Computed values

When Ge4SSeTe2 (R-3m) (at 1.5 GPa) is calculated with DFT (LDA) (remark: doubtful: the gap is so narrow that the bands may be crossed or inverted), the computed band gap is 0.1 eV.